DFT results

According to r2SCAN+U, iron orthoniobate (FeNbO4) (Pnc2, no. 30) has an electrons per atom (filled shells, Fe 3d) of 5.6, a band centre from the valence band top (filled shells, Fe 3d) of -5.68 eV, an electrons per atom (filled shells, Nb 4d) of 2.5, a band centre from the valence band top (filled shells, Nb 4d) of -4.01 eV, an electrons per atom (filled shells, O 2p) of 5.0 and a band centre from the valence band top (filled shells, O 2p) of -2.69 eV.
At the DFT (r2SCAN) level, Ba2Pd3AuGa4 (P-4m2, no. 115) shows a bulk modulus of 74 GPa.
According to DFT (r2SCAN), CaSn5 (P6/mmm, no. 191) has an absorption of a small sphere in water (400 to 700 nm) of 8.0 μm²/μm³ and an absorption of a small sphere in water (700 to 1350 nm) of 1.9 μm²/μm³.
At the r2SCAN+rVV10 level, Cs4Ge(P2S6)2 (C2/c, no. 15) shows a mean Bader charge (Cs) of 0.84 e, a mean Bader charge (Ge) of 1.40 e, a mean Bader charge (P) of 1.49 e and a mean Bader charge (S) of -0.89 e.
At the DFT (r2SCAN) level, ScRu2Si (P4/mmm, no. 123) shows a quadrupole coupling size (Ru) of 54.3 MHz, a highest NQR line (Ru) of 16.2 MHz, a field gradient Vzz (Si) of 2.70 ×10²¹ V/m² and a field gradient's asymmetry (Si) of 0.00.
At the hybrid DFT (HSE06) level, α-lithium orthoborate shows a computed least direct gap of 7.27 eV and a computed band gap with spin-orbit coupling of 7.27 eV.
According to DFT (r2SCAN), CaLa3Ir (C2, no. 5) has a magnetisation of 0.022 T and a spin polarisation at Fermi level of 2 %.
According to DFT (r2SCAN), Sc5HfRh6 (Cmmm, no. 65) has an interband ε2 (0.5 eV) of 54, an interband ε2 (0.75 eV) of 34, an interband ε2 (1 eV) of 29, an interband ε2 (1.25 eV) of 22, an interband ε2 (1.5 eV) of 16 and an interband ε2 (2 eV) of 10.
At the r2SCAN+rVV10 level, Ba2MgPd3Sb4 (P-4m2, no. 115) shows a field gradient Vzz (Ba) of 4.08 ×10²¹ V/m², a field gradient's asymmetry (Ba) of 0.54, a quadrupole coupling size (Ba) of 23.3 MHz, a highest NQR line (Ba) of 12.2 MHz, a field gradient Vzz (Mg) of -0.20 ×10²¹ V/m² and a field gradient's asymmetry (Mg) of 0.00.
According to DFT (r2SCAN), Gd4Zr3O12 (P-1, no. 2) has an electrons per atom (filled shells, Gd 5d) of 1.2, a band centre from the valence band top (filled shells, Gd 5d) of -2.52 eV, an electrons per atom (filled shells, Gd 4f) of 7.1, a band centre from the valence band top (filled shells, Gd 4f) of -1.93 eV, an electrons per atom (filled shells, Zr 4d) of 1.7 and a band centre from the valence band top (filled shells, Zr 4d) of -2.95 eV.
According to DFT (r2SCAN), CaPd3P2 (C2/m, no. 12) has a plasma frequency of 2.57 eV, a rms Fermi velocity of 3.32 ×10⁵ m/s, a resistivity times mean free path of 26.3 ×10⁻¹⁶ Ω m², a lowest plasma frequency of 2.00 eV, a highest plasma frequency of 3.19 eV and a resistivity times mean free path along best axis of 18.6 ×10⁻¹⁶ Ω m².
At the r2SCAN+rVV10 level, ScSb2S4Br (C2/m, no. 12) shows a mean Bader basin volume (Sc) of 10.2 Å³, a mean Bader basin volume (Sb) of 22.4 Å³, a mean Bader basin volume (S) of 26.6 Å³ and a mean Bader basin volume (Br) of 36.2 Å³.